Within LDA, the (0001) surface of hexagonal Na3Bi (P63/mmc) (14.4 Å film) is found to have an electron affinity (EA) of 2.9 eV.